Calculated properties

When Zn3Ge3P3SbAs2 (space group Cm, #8) is calculated with vdW-DF-cx (remark: doubtful: it includes the strain energy of another functional's geometry), the formation energy from the elements is -0.09 eV per atom.